Simulation summary

formula	system	theory	remark	result
α-cristobalite SiO2(101) surface with 2.4 OSi(CH3)3 and 2.4 OH groups per nm²	Hf atom (in a molecule with no bond to the surface; bonded to 3 N and 5 C) of intact adsorbed HfCp(NMe2)3, surface coverage 0.61 nm⁻²	r2SCAN+rVV10	one of several forms of this termination	distance from Hf to its nearest bonded N neighbour 2.04 Å; longest Hf–N bond 2.07 Å; distance from Hf to its nearest bonded C neighbour 2.48 Å; longest Hf–C bond 2.57 Å; height above the topmost non-hydrogen atom of the adsorbate-free surface 2.0 Å
clean TiN(100) surface	Hf atom (in C4H12HfN2; bonded to 2 N, and to N of the surface) of the adsorbed product of the step Hf(NMe2)3* → Hf(NMe2)2* + NMe2* (earlier: Hf(NMe2)4 dissociates at its bond to NMe2), surface coverage 0.86 nm⁻²	r2SCAN+rVV10	the program warned about the relaxation's electronic state; the product may have lower forms	distance from Hf to its nearest bonded N neighbour 2.04 Å; longest Hf–N bond 2.14 Å; Hf–N bond length to the surface 2.05 Å; height above the topmost non-hydrogen atom of the adsorbate-free surface 2.1 Å